* Hg2SeTe [R3m], +3% biaxial strain in the (11-20) plane: PBEsol (remark: without LO-TO splitting) highest zone-center phonon 157 cm⁻¹
* CuSrBaLiO4 [Pmmm]: optB88-vdW volume 14.5 Å³ per atom